Calculated properties

[r²SCAN on r²SCAN+rVV10 geometries] (0001) surface of α-quartz (SiO2) with 9.7 geminal silanol groups per nm², surface O atom (bonded to H and Si, and to Ta of the adsorbate; donating an H bond to O; 0.2 Å above the adsorbate-free surface's top heavy atom) beside intact adsorbed TaCl5, coverage 0.70 per nm²: Bader atomic charge q(O) in the electronic ground state = -1.48 e, O Bader charge (core-hole state, incl. hole charge) = -0.91 e